{"formula": "LaYSc₂O₆", "sg": "Pmn2₁", "xc": "DFT-LDA", "remark": "doubtful", "hole eff. mass (directional harmonic avg.) [m_0]": 1.010}
{"formula": "HfZrO₄", "sg": "I-4m2", "xc": "GLLB-SC", "hole eff. mass (directional harmonic avg.) [m_0]": 1.312}
{"formula": "GeBiSbTe₄", "sg": "R3m", "xc": "LAK", "remark": "doubtful: the gap is so narrow that the bands may be inverted", "hole eff. mass (directional harmonic avg.) [m_0]": 0.132}
{"formula": "Cs₂NiPd₂Se₄", "sg": "Fmmm", "xc": "GGA-PBE", "remark": "doubtful", "hole eff. mass (directional harmonic avg.) [m_0]": 2.304}
{"formula": "Lu₆AlGaO₁₂", "sg": "R-3", "xc": "GGA-PBEsol", "hole eff. mass (directional harmonic avg.) [m_0]": 1.931, "shear modulus (VRH average) [GPa]": 73.04, "Young's modulus (Voigt–Reuss–Hill average) [GPa]": 191.7, "second-order elastic constant C11 [GPa]": 290.3, "second-order elastic constant C12 [GPa]": 107.8, "second-order elastic constant C13 [GPa]": 129.2}
{"formula": "SnSSe", "sg": "Cm", "xc": "DFT-LDA", "hole eff. mass (directional harmonic avg.) [m_0]": 0.655}
{"formula": "HfZrS₄", "sg": "P2₁/m", "case": "2D sheet, 2-layer-thick film", "xc": "r2SCAN+rVV10", "hole eff. mass (directional harmonic avg.) [m_0]": 0.277}
{"formula": "Hg2AlIn3Te8", "sg": "C2", "xc": "GGA-PBEsol", "hole eff. mass (directional harmonic avg.) [m_0]": 0.148, "ΔH_mix relative to HgAl₂Te₄ (I-4) and HgIn₂Te₄ (I-4) [meV per atom]": 2.346}
{"formula": "InAl3O6", "sg": "R3", "xc": "DFT-LDA", "hole eff. mass (directional harmonic avg.) [m_0]": 2.154}
{"formula": "Ga₈Se₅Te₃", "case": "2D sheet", "xc": "r2SCAN meta-GGA", "hole eff. mass (directional harmonic avg.) [m_0]": 2.242}
{"formula": "Cu₂SeSO₈", "sg": "Amm2", "xc": "GGA-PBE", "hole eff. mass (directional harmonic avg.) [m_0]": 1.832, "largest on-site spin moment [μB]": 0.787}
{"formula": "CdI2-type MgI₂", "sg": "P-3m1", "case": "2D sheet, 1-layer-thick film", "xc": "PBE+D3(BJ)", "hole eff. mass (directional harmonic avg.) [m_0]": 0.578}
{"formula": "ScGa₂AlN₄", "sg": "P2/m", "xc": "GGA-PBEsol", "remark": "doubtful", "hole eff. mass (directional harmonic avg.) [m_0]": 0.586}
{"formula": "Sb2SeSI2", "sg": "Pmc21", "xc": "GLLB-SC", "remark": "doubtful", "hole eff. mass (directional harmonic avg.) [m_0]": 0.841}
{"formula": "Na₂TaNbO₆", "sg": "R3", "xc": "GGA-PBEsol", "remark": "doubtful", "hole eff. mass (directional harmonic avg.) [m_0]": 4.726}
{"formula": "Al₃In₃P₅As", "sg": "P1", "xc": "PBE+D3(BJ)", "hole eff. mass (directional harmonic avg.) [m_0]": 0.301}